First-principles data

Ta5C3N in Cm, neutral Ta monovacancy / DFT (r2SCAN) / neutral vacancy formation energy E_f for the lowest-electronegativity element: 2.77 eV / change in total supercell magnetisation on introducing a vacancy: 0.00 Bohr magnetons